Computed values

Crystal & Space group & Functional & Result \\
\hline
intermetallic Co3PtAl4 & P4/mmm & DFT (r2SCAN) & Co 3d electron count per atom (filled states) 8.0; centroid of the occupied Co 3d PDOS (EF = 0) -2.10 eV; Pt 5d electron count per atom (filled states) 9.0; centroid of the occupied Pt 5d PDOS (EF = 0) -4.92 eV; Al 3p electron count per atom (filled states) 2.3; centroid of the occupied Al 3p PDOS (EF = 0) -4.62 eV \\
PdPtAuB & R3m & DFT (r2SCAN) & width of the photon-energy range with hyperbolic dispersion 0.29 eV; average interband dielectric loss factor ε″ over the 800–2500 nm band 23 \\